Calculations on LaMgSb2 (space group P4/nmm) with r2SCAN+rVV10 yield a total spin mag. moment incl. SO coupling of 0.37 μB per formula unit.
Calculations on Ga1 Sc8 Te3 (space group Pm, monoclinic) with r2SCAN yield a total spin mag. moment incl. SO coupling of 0.34 μB per formula unit.
With r2SCAN, we obtain for Au2 Pd5 Pt5 (space group P-1, triclinic) a total spin mag. moment incl. SO coupling of 0.00 μB per formula unit.
With r2SCAN, we obtain for Au6 Ti5 Zn1 (space group Immm, orthorhombic) a total spin mag. moment incl. SO coupling of 5.32 μB per formula unit.
Calculations on Co3 Se12 Ta4 (space group P-1, triclinic) with r2SCAN+rVV10 yield a total spin mag. moment incl. SO coupling of 1.00 μB per formula unit.
With r2SCAN, we obtain for Te1 Y4 Zn1 (space group Pnma, orthorhombic) a total spin mag. moment incl. SO coupling of 0.26 μB per formula unit.
Calculations on ThGa (space group Pnma) with r2SCAN yield a total spin mag. moment incl. SO coupling of 0.31 μB per formula unit.
With r2SCAN, we obtain for Y11Ir5O28 (space group P1) a total spin mag. moment incl. SO coupling of 1.74 μB per formula unit.